Computed values

We ran PBEsol on a hexagonal InNV2(10-12) slab (space group P63/mmc) and found that its surface energy γ is 1.68 J/m2. When an orthorhombic NaSe3Sn2(101) slab (space group Immm) is calculated with r2SCAN+rVV10, the surface energy γ is 0.41 J/m2. We ran r2SCAN+rVV10 on the (001) surface of Hg2Ge2As3P (space group C2) and found that its surface energy γ is 0.59 J/m2. We ran r2SCAN on a hexagonal Mn3N(11-22) slab (space group P6322) and found that its surface energy γ is 1.59 J/m2. We ran r2SCAN+U on a rhombohedral Mn3Ni2O8(0001) slab (space group R-3m) and found that its surface energy γ is 0.86 J/m2. When a tetragonal Au2Hf(211) slab (space group I4/mmm) is calculated with r2SCAN, the surface energy γ is 1.57 J/m2. We ran r2SCAN on a hexagonal Ca3Cu8Sn4(10-10) slab (space group P63mc) and found that its surface energy γ is 1.03 J/m2. We ran r2SCAN on a monoclinic O32Ti7Zn16Zr(11-1) slab (space group C2/m) and found that its surface energy γ is 1.26 J/m2. We ran r2SCAN on a trigonal Mg2OsSc3(10-12) slab (space group P-3m1) and found that its surface energy γ is 1.24 J/m2. When the (20-23) surface of BiZr4Te3 (space group P-6m2) is calculated with r2SCAN+D4, the surface energy γ is 0.89 J/m2. We ran r2SCAN on the (10-2) surface of Ca2GaSbO6 (space group P21/c) and found that its surface energy γ is 1.61 J/m2. When a trigonal Bi2O6Sr(10-12) slab (space group P-31m) is calculated with r2SCAN+rVV10, the surface energy γ is 1.19 J/m2. We ran r2SCAN on a tetragonal ErO4P(310) slab (space group I41/amd) and found that its surface energy γ is 1.00 J/m2. When a trigonal Hf2N3Th(0001) slab (space group P-3m1) is calculated with r2SCAN, the surface energy γ is 2.30 J/m2. When a tetragonal Ag16B15ScSe32(102) slab (space group I-4) is calculated with r2SCAN, the surface energy γ is 0.26 J/m2. We ran r2SCAN on a tetragonal Ge3Ni2Sc(001) slab (space group I4/mmm) (spin polarisation off) and found that its surface energy γ is 0.64 J/m2. We ran r2SCAN on a trigonal Al2Fe3Ge(0001) slab (space group P-3m1) and found that its surface energy γ is 1.57 J/m2. When a hexagonal AlFe2Tm(10-12) slab (space group P63/mmc) is calculated with r2SCAN, the surface energy γ is 1.79 J/m2. When a rhombohedral AlAsTeZn(11-20) slab (space group R3m) is calculated with r2SCAN+rVV10, the surface energy γ is 0.64 J/m2. When the (100) surface of Mn3FeCo4 (space group P4/mmm) is calculated with r2SCAN, the surface energy γ is 2.41 J/m2. When the (10-17) surface of Na5ICl4 (space group R-3m) is calculated with r2SCAN, the surface energy γ is 0.18 J/m2. We ran r2SCAN on a tetragonal HoPr2Si2(310) slab (space group P4/mbm) and found that its surface energy γ is 1.19 J/m2. We ran r2SCAN on a hexagonal Ni4Si5(10-12) slab (space group P63/mmc) (spin polarisation off) and found that its surface energy γ is 1.59 J/m2. When a cubic Ba2O6PaSc(210) slab (space group Fm-3m) is calculated with r2SCAN, the surface energy γ is 1.16 J/m2. When a triclinic Ag16Al15S24SbSe8(1-32) slab (space group P1) is calculated with r2SCAN, the surface energy γ is 0.47 J/m2. We ran r2SCAN+rVV10 on the (001) surface of NaLaCuTe4 (space group P4/nmm) and found that its surface energy γ is 0.27 J/m2. When the (107) surface of NbP (space group I41md) is calculated with r2SCAN, the surface energy γ is 2.40 J/m2. When a CaH2O2-II(100) slab is calculated with r2SCAN, the surface energy γ is 0.47 J/m2. Measurements on CaH2O2 (P-3m1) find a mean surface energy of 1.18 J/m² (heat of solution). We ran r2SCAN on a monoclinic TiV4W(31-2) slab (space group C2/m) and found that its surface energy γ is 2.58 J/m2. When the (201) surface of TlGe3SbTe5 (space group Cm) is calculated with r2SCAN+rVV10, the surface energy γ is 0.35 J/m2. When the (11-20) surface of Nb7Ru6B8 (space group P6/m) is calculated with r2SCAN, the surface energy γ is 3.16 J/m2. When an orthorhombic B4Mo3TiV2(131) slab (space group Amm2) is calculated with r2SCAN, the surface energy γ is 3.36 J/m2.